First-principles data

| Crystal | Space group | Theory | ΔE$_f$ [eV atom⁻¹] |
|---|---|---|---|
| RbScHBP2O9 | P-1 | r²SCAN | -2.7 |
| Tb2NiMnO6 | P21/c | r²SCAN+U | -2.9 |